Simulation summary

With r2SCAN+rVV10, we obtain for the reaction EtOH → C2H5O* + H* (by C-H scission; EtOH = ethanol) on Co (0001), bare (0.84 nm² cell) (remark: this method missed its lab check on barriers) an activation energy E_a referenced to the adsorbed state of 0.91 eV and an E_TS relative to the separated reactants of 0.14 eV.
Calculations on the reaction Hhfac → hfac* + H* (by O-H scission; Hhfac = hexafluoroacetylacetone (enol)) on Cu (111), bare (0.88 nm² cell) with rev-vdW-DF2//r2SCAN+rVV10 (remark: r2SCAN+rVV10 missed its lab check on barriers) yield an activation energy E_a referenced to the adsorbed state of 0.52 eV and an E_TS relative to the separated reactants of 0.40 eV.
With HSE06-D3(BJ)//r2SCAN+rVV10, we obtain for the reaction C4H9S* + H2O → BuSH + OH* at a full inhibitor layer of butanethiol (bound by BuSH + OH* → C4H9S* + H2O; 3.3 per nm²) on a-HfO2 slab with 6.7 surface OH per nm² (1.19 nm² cell) (remark: r2SCAN+rVV10 missed its lab check on layers' densities and losses; from a constrained structure, not a true saddle; one patch of a glass that a learned potential made) an activation energy E_a referenced to the adsorbed state of 0.89 eV and an E_TS relative to the separated reactants of 0.34 eV.
Calculations on the etch step (*Si)2(*SiF)GeF → the surface without it + GeF2(g) (GeF2 leaving, with its neighbour's F; Ge in place of the reacting Si atom) on Si(100)-(2×1), with one F on each dimer atom (1.18 nm² cell) with HSE06-D3(BJ)//r2SCAN+rVV10 (remark: r2SCAN+rVV10 missed its lab check on barriers; a higher saddle may lie on the way; for the first to leave a perfect terrace; the saddle covers only part of the step; the saddle may be that of another motion) yield an E_act of 4.34 eV, an energy barrier of the back reaction from an intermediate of 0.42 eV and an overall barrier including desorption (largest rise from any state to a later one) of 4.92 eV.
Calculations on the reaction O-H* + SiMe2(nOct)(NMe2) → O-SiMe2(nOct)* + HNMe2 (SiMe2(nOct)(NMe2) = (dimethylamino)dimethyl(octyl)silane) on a-Al2O3 slab with 7.2 surface OH per nm² (2.22 nm² cell) with optB88-vdW//r2SCAN+rVV10 (remark: r2SCAN+rVV10 missed its lab check on barriers; a lower path may exist; crowded by its periodic images; one patch of a glass that a learned potential made; the slab has a lower form) yield an activation energy E_a referenced to the adsorbed state of 1.22 eV.
Calculations on the reaction Si-H* + HfCl4 → Si-Cl* + HfHCl3 on Si0.5Ge0.5(100)(2×1) at 1 ML H coverage (one H on each dimer atom) (1.22 nm² cell) with rev-vdW-DF2//r2SCAN+rVV10 (remark: r2SCAN+rVV10 missed its lab check on barriers; one random arrangement of the alloy) yield an activation energy E_a referenced to the adsorbed state of 1.09 eV and an E_TS relative to the separated reactants of 0.64 eV.
With rev-vdW-DF2//r2SCAN+rVV10, we obtain for the reaction aniline → NHPh* + H* (by N-H scission) on a-Ta2O5 slab with 4.7 surface OH per nm² (1.27 nm² cell) (remark: r2SCAN+rVV10 missed its lab check on barriers; one patch of a glass that a learned potential made; the slab has a lower form) an activation energy E_a referenced to the adsorbed state of 1.36 eV and an E_TS relative to the separated reactants of 0.01 eV.
With rev-vdW-DF2//r2SCAN+rVV10, we obtain for the etch step *PtCl + *Cl → PtCl2(g) (the Pt is an adatom, and takes Cl from the terrace) on Pt(111) + 0.9 Cl nm⁻² (terrace) (1.07 nm² cell) (remark: not checked against measurements; its electronic state is in doubt; the saddle may be that of another motion) an E_act of 0.19 eV and a transition-state energy relative to the adsorbed products of 0.11 eV.
With HSE06-D3(BJ)//r2SCAN+rVV10, we obtain for the etch step *AsH + HF(g) → F (on 2 Ga) + *AsH-H (HF splitting its H-F bond) on GaAs(100)-(2×2), ending in As dimers with one H each (1.28 nm² cell) (remark: not checked against measurements) an activation energy E_a, referenced to the adsorbed state of 1.05 eV, a transition state energy with respect to the separated reactants of 0.77 eV and an E_b,rev of 0.69 eV.
With rev-vdW-DF2//r2SCAN+rVV10, we obtain for the etch step HBr(g) → Br (on 1 Ga) + H (on 1 O) (HBr splitting its H-Br bond, starting over Ga and O) on fluorinated β-Ga2O3(010), with 2.9 terminal F and 8.7 bridging F per nm² (1.37 nm² cell) (remark: not checked against measurements; the surface is metastable, as it has a lower form) a forward barrier from the adsorbed state of 0.47 eV, a TS energy relative to isolated reactants of -0.18 eV and an E_a (reverse) of 0.48 eV.
With ωB97M-V//r2SCAN+rVV10, we obtain for the reaction O-Hf(NEt2)3* + H2S → O-Hf(NEt2)2(SH)* + HNEt2 (co-reactant's ligand exchange; following O-H* + Hf(NEt2)4 → O-Hf(NEt2)3* + HNEt2; the grafted Hf is bonded to one O and one OH of the surface) on hydroxylated α-cristobalite SiO2(101) with 4.9 single silanols per nm² (1.63 nm² cell) (remark: r2SCAN+rVV10 missed its lab check on barriers; a higher saddle may lie on the way; a lower path may exist) an E_a (relative to the adsorbed state) of 0.98 eV, an E_TS relative to separated reactants of 0.54 eV and an energy barrier of the reverse surface reaction, from adsorbed products of 1.26 eV.
Calculations on the reaction H2 → H* + H* on Mo (110), bare (1.12 nm² cell) with r2SCAN+rVV10 (remark: this method missed its lab check on barriers) yield an activation energy E_a referenced to the adsorbed state of 0.05 eV and an E_TS relative to the separated reactants of -0.45 eV.
Calculations on the reaction O-H* + Hf(NMe2)4 → O-Hf(NMe2)3* + HNMe2 (first ligand exchange) on hydroxylated wurtzite ZnO(0001), OH_br density = 5.6 nm⁻² (br = bridging) (1.08 nm² cell) with r2SCAN+rVV10 (remark: this method missed its lab check on barriers; the polar slab has an unscreened field) yield an E_a (relative to the adsorbed state) of 0.18 eV, an E_TS relative to separated reactants of -2.74 eV, an energy barrier of the reverse surface reaction, from adsorbed products of 0.72 eV and an overall energy barrier including desorption (largest rise from any state to a later one) of 0.41 eV.
Calculations on the reaction BuCN → C5H8N* + H* (by C-H scission; BuCN = pentanenitrile) on Ru (0001), bare (1.01 nm² cell) with optB88-vdW//r2SCAN+rVV10 (remark: r2SCAN+rVV10 missed its lab check on barriers) yield an activation energy E_a referenced to the adsorbed state of 0.85 eV and an E_TS relative to the separated reactants of -1.18 eV.
With HSE06-D3(BJ)//r2SCAN+rVV10, we obtain for the reaction O-H* + O-Hf(NEtMe)3* → (O)2Hf(NEtMe)2* + HNEtMe (later ligand exchange; following O-H* + Hf(NEtMe)4 → O-Hf(NEtMe)3* + HNEtMe; the grafted Hf is bonded to two O and one OH of the surface) on hydroxylated (001) surface of monoclinic ZrO2, bearing 7.5 bridging OH groups per square nanometre (1.07 nm² cell) (remark: r2SCAN+rVV10 missed its lab check on barriers) an E_act of 0.39 eV, an energy barrier of the reverse surface reaction, from adsorbed products of 1.32 eV and an overall energy barrier including desorption (largest rise from any state to a later one) of 1.32 eV.
With RPBE//r2SCAN+rVV10, we obtain for the reaction MoOCl4 → MoOCl3* + Cl* on clean NiSi(010) (Pnma setting, b the shortest axis) (1.13 nm² cell) (remark: r2SCAN+rVV10 missed its lab check on barriers; a structure isn't fully relaxed; the path was followed in a higher electronic state; the slab has a lower form) an activation energy E_a referenced to the adsorbed state of 0.12 eV and an E_TS relative to the separated reactants of -2.06 eV.
Calculations on the etch step (*Ge)SiI3 + I2(g) → *GeI + SiI4(g) (I2 breaking the last Si-Ge back bond) on hydrogen-terminated germanium (111) with one Ge-H bond per top-layer atom (1.25 nm² cell) with RPBE//r2SCAN+rVV10 (remark: r2SCAN+rVV10 missed its lab check on barriers; a lower path may exist) yield a forward barrier from the adsorbed state of 1.37 eV, a TS energy relative to isolated reactants of 1.52 eV, a backward activation energy E_a,b (adsorbed products as reference) of 2.97 eV and an overall energy barrier (largest increase from any state to a subsequent one, including desorption) of 1.52 eV.
With r2SCAN+rVV10, we obtain for the reaction Mo(NMe2)4 → Mo(NMe2)3* + NMe2* (with further changes of bonds; Mo(NMe2)4 = tetrakis(dimethylamido)molybdenum) on w-CoO(0001) with a bridging OH density of 5.7 × 10¹⁴ cm⁻² (Co native oxide model) (1.40 nm² cell) (remark: this method missed its lab check on barriers; an electron probably moves on adsorption; includes a rearrangement of the surface) an activation energy E_a referenced to the adsorbed state of 0.77 eV.
Calculations on the reaction C5H5* + H* → CpH (ligand's removal by adsorbed hydrogen; following CpH → C5H5* + H*) on bare W(110) facet (1.13 nm² cell) with RPBE//r2SCAN+rVV10 (remark: not checked against measurements) yield an E_act of 0.91 eV, an energy barrier of the reverse surface reaction, from adsorbed products of 0.16 eV and an overall energy barrier including desorption (largest rise from any state to a later one) of 1.75 eV.
Calculations on the etch step *AlF2 + HCl(g) → *AlF2-Cl + H (on 1 N) (HCl splitting its H-Cl bond) on AlN(0001), with three F for every four top Al atoms (1.00 nm² cell) with RPBE//r2SCAN+rVV10 (remark: not checked against measurements; a higher saddle may lie on the way; a lower path may exist; the polar slab has an unscreened field; the saddle covers only a later part of the step) yield an activation energy E_a, referenced to the adsorbed state of 1.42 eV and a transition state energy with respect to the separated reactants of 0.86 eV.
Calculations on the reaction [C4H9S]* + MoCl5 → Cl* + [C4H9S]MoCl4 at a full inhibitor layer of butanethiol (bound by BuSH + OH* → C4H9S* + H2O; 5.6 per nm²) on Cu2O(100) with a bridging OH density of 5.6 nm⁻², as a model of the native oxide on Cu (1.43 nm² cell) with optB88-vdW//r2SCAN+rVV10 (remark: not checked against measurements; a higher saddle may lie on the way; a surface atom is drawn up, over an unknown barrier; from a constrained structure, not a true saddle; includes a rearrangement of the surface; the adsorbed precursor is ionized, so this holds only at about one per cell; the top may be a constrained point on the way into the layer) yield an activation energy E_a referenced to the adsorbed state of 3.16 eV.
Calculations on the reaction N-SiH2Cl* + N2H4 → N-SiH2(NHNH2)* + HCl (co-reactant's ligand exchange; following N-H* + SiH2Cl2 → N-SiH2Cl* + HCl; the grafted Si is bonded to one NH of the surface) on β-Si3N4(0001) with 6.0 NH2 and 6.0 NH per nm² (1.50 nm² cell) with rev-vdW-DF2//r2SCAN+rVV10 (remark: r2SCAN+rVV10 missed its lab check on barriers) yield an E_a (relative to the adsorbed state) of 0.45 eV and an E_TS relative to separated reactants of 0.08 eV.
Calculations on the reaction [C6H6N]* + Ru(EtCp)2 → EtCp* + [C6H6N]Ru(EtCp)* (Ru(EtCp)2 = bis(ethylcyclopentadienyl)ruthenium) at a full inhibitor layer of aniline (bound by aniline → C6H6N* + ½ H2; 4.5 per nm²), less one molecule per cell, on TiN(100) (clean surface) (1.78 nm² cell) with r2SCAN+rVV10 (remark: not checked against measurements; a lower path may exist; from a constrained structure, not a true saddle; its electronic state is in doubt) yield an activation energy E_a referenced to the adsorbed state of 5.03 eV.
With rev-vdW-DF2//r2SCAN+rVV10, we obtain for the reaction O-H* + Ru(tmm)(CO)3 → O-Ru(CO)3(tmm·H)* (Ru(tmm)(CO)3 = tricarbonyl(trimethylenemethane)ruthenium) on disordered RuO2 layer on Ru(0001), with 3.8 OH per nm² (a model of ruthenium's native oxide) (1.57 nm² cell) (remark: r2SCAN+rVV10 missed its lab check on barriers; a lower path may exist; includes a change of the surface's moments; its electronic state is in doubt; one patch of a glass that a learned potential made; the adsorbed molecule has a nearly broken bond) an activation energy E_a referenced to the adsorbed state of 0.70 eV.